monoclinic GeSi2N4(010) surface (P2_1/m), 6.0 Å film by DFT (PBE) => mean NN distance 1.698 Å, slab thickness between the outermost nuclei 4.971 Å, shortest nearest-neighbor distance 1.616 Å
orthorhombic SiGeO4(100) surface (Cmmm), 9.2 Å film by DFT (PBE) => mean NN distance 1.784 Å, slab thickness between the outermost nuclei 8.651 Å, shortest nearest-neighbor distance 1.707 Å